Simulation summary

Within r2SCAN on HSE06 geometries, F replacing O next to La replacing Hf (F(O)–La(Hf)) in monoclinic HfO2 (space group P21/c) (charge -1, spin 1/2, on the O site with 3 Hf at a mean 2.08 Å, about C1 symmetry, nucleus: Hf with 6 O at 2.07 to 2.28 Å and 1 F at 2.12 Å, with the most spin) (remark: hardly checked against measurements for such a metal; this charge is never the stable one; the orbital term is left out, and may be large; the isotropic part lacks core polarization) is found to have an A_iso(¹⁷⁷Hf) of -7.65 MHz and an axial part (A∥ − A_iso)/2 of the ¹⁷⁷Hf hyperfine tensor of 5.62 MHz.